DFT results

r2SCAN gives Hg2Zn3S4Se [R3m] a V/N of 23 A^3/atom.
MACE-MPA-0 (machine-learned potential) predicts that CoNiRu4 [P4/mmm] has a formation energy of 0.2 eV per atom.
PBEsol gives Au₂CrO₂ [P3̄m1] ((0001) plane strained biaxially by +0.5%) a calculated band gap Eg of 0.0 eV.
r2SCAN gives AlInNb₂O₈ [Cm] a longitudinal wave velocity of the polycrystalline aggregate of 7.252 km/s, a polycrystalline transverse sound velocity of 3.450 km/s and a Debye characteristic temperature from elastic data of 490.4 K.